First-principles data

hexagonal PbRhSc$_3$Y$_3$Si (P$\bar{6}$) was studied in optPBE-vdW, where its mixing energy relative to Y$_3$Sc$_3$RhSi$_2$ and Y$_3$Sc$_3$RhPb$_2$ in the P$\bar{6}$2m structure equals 4.627 meV/atom.